r2SCAN gives Hf1 Ni6 Zr1 (space group P6_3/mmc, no. 194) an enthalpy of formation of -0.47 eV per atom.

r2SCAN predicts that Ti8NiPt8Ge8 (space group F-43m) has an enthalpy of formation of -0.89 eV per atom.

r2SCAN predicts that La3 Li1 Sn1 Te3 (space group P2_1/m, no. 11) has an enthalpy of formation of -1.51 eV per atom.

r2SCAN gives La2 S2 Se1 (space group Pnma, no. 62) an enthalpy of formation of -2.47 eV per atom.